Computed values

c-silicon, substitutional boron atom paired with a vacancy (B_Si–V_Si), charge -1, spin 1, about C3v symmetry, nucleus: Si with 4 Si at 2.36 to 2.37 Å, 3.97 Å from the atom with the most spin, mean of 3 alike by HSE06 -> net spin within the atom's Voronoi cell 0.025 electrons, s-orbital spin population in the atom's PAW sphere 0.002 electrons, p-projected spin magnetization within the atom's PAW sphere 0.009 electrons, integrated d spin density inside the atomic PAW sphere 0.001 electrons
4H-silicon carbide (space group P6₃mc), silicon-site titanium paired with a silicon-site vacancy (Ti_Si–V_Si), 4H polytype, charge -3, spin 1/2, on the hexagonal site of Si and the quasi-cubic site of Si, about C1 symmetry, nucleus: C with 4 Si at 1.88 to 1.91 Å, 2.91 Å from the atom with the most spin by r2SCAN on HSE06 geometries -> net spin within the atom's Voronoi cell 0.047 electrons
alpha-quartz silicon dioxide, oxygen-site nitrogen paired with the fluorine interstitial (N_O–Fᵢ), charge -1, spin 1/2, about C1 symmetry, nucleus: F with 1 Si at 1.72 Å, part of the defect, 2.22 Å from the atom with the most spin by r2SCAN on HSE06 geometries -> net spin within the atom's Voronoi cell 0.089 electrons
β-Si3N4 (space group P63/m), N on Si's site, charge +2, spin 1/2, about Cs symmetry, nucleus: Si with 4 N at 1.72 to 1.73 Å, 1.72 Å from the atom with the most spin, the higher in isotropic coupling's size of 2 such by HSE06 -> net spin within the atom's Voronoi cell 0.007 electrons, s-orbital spin population in the atom's PAW sphere -0.004 electrons, p-projected spin magnetization within the atom's PAW sphere -0.007 electrons, integrated d spin density inside the atomic PAW sphere 0.009 electrons
monoclinic hafnia, oxygen-site nitrogen (N_O), charge +2, spin 1/2, on the O site with 3 Hf at a mean 2.08 Å, about C1 symmetry, nucleus: Hf with 6 O at 2.03 to 2.28 Å and 1 N at 2.14 Å, 2.14 Å from the atom with the most spin by PBEsol on HSE06 geometries -> net spin within the atom's Voronoi cell -0.003 electrons